CoNi3 (I4/mmm)
functional: PET-OMat-S (machine-learned potential)
elastic constant C44: 133.2 GPa
Poisson's ratio (Hill average): 0.286
longitudinal speed of sound in a polycrystal: 5.943 km/s
transverse speed of sound in a polycrystal: 3.254 km/s
elastic Debye temperature: 489.0 K

LaZnHfAs3 (P2_1/m)
functional: r2SCAN
shortest distance from La to its first shell of neighbours: 3.018 Å
longest distance from La to its first shell of neighbours: 3.193 Å

Mo2Ga2C (P63/mmc), +0.8% uniaxial strain along [0001]
functional: LDA
density of states within about 0.2 eV of the Fermi level: 0.413 states/eV per atom

TaCo4Ti5 (P4/mmm)
functional: WC
remark: doubtful: it includes the strain energy of another functional's geometry
formation energy: -0.33 eV/atom

C10H10Br2N2 (P-1), at 1 GPa
functional: EV93
theoretical band gap: 1.02 eV

stannite Cu2ZnGeS4 (I-42m), +3% uniaxial strain along [001], other dimensions held
functional: HSE06
mean distance to the nearest neighbour: 2.288 Å
shortest distance from Cu to its first shell of neighbours: 2.337 Å
longest distance from Cu to its first shell of neighbours: 2.337 Å

Y4SnBiS2 (P2/m)
functional: r2SCAN
bulk modulus: 69 GPa

Cs2PuO2Cl4 (C2/m)
functional: HSE06
net magnetic moment: 0.22 μB/atom